Simulation summary

| crystal | system | theory | remark | log10 k (k in s⁻¹) at 25 °C, starting from the adsorbed state | log10 k (k in s⁻¹) at 250 °C, starting from the adsorbed state | log10 k (k in s⁻¹) at 600 °C, starting from the adsorbed state |
|---|---|---|---|---|---|---|
| Si(111):H with one H per top Si | etch step I(g) → I (on the site's own Ge), with the surface's Ge-I parted (the first reaction of I• near the Ge-Si back bond of (*Si)GeI3), 1.15 nm² slab cell | transition-state theory on r2SCAN+rVV10 | this method missed its lab check on barriers; a barrierless path may exist; another bond may react more easily; semilocal DFT tends to lower or remove radicals' barriers | -0.6 | 5.1 | 8.1 |
| SiO2(0001) (α-quartz) with a surface hydroxyl density of 9.7 nm⁻² in the form of geminal silanols | etch step (*O)2SiF(OH) + HF(g) + HF(g) → (*O)SiF2(OH) + *OH + HF(g) (HF breaking the Si-O back bond, with a second HF as the proton's relay), 1.44 nm² slab cell | transition-state theory on r2SCAN+rVV10 | this method missed its lab check on barriers; a higher saddle may lie on the way; the saddle may be that of another motion | -15.4 | -3.6 | 2.6 |